Computed values

C9H16N2O6 (Cc, no. 9)
functional: HSE06 hybrid DFT
calculated smallest valence-to-conduction band separation at the same k-point: 6.57 eV
calculated electronic band gap E_g with SOC included: 6.54 eV

C6H15N3O7 (C2/c, no. 15)
functional: HSE06 hybrid DFT
calculated smallest valence-to-conduction band separation at the same k-point: 5.70 eV
calculated electronic band gap E_g with SOC included: 5.66 eV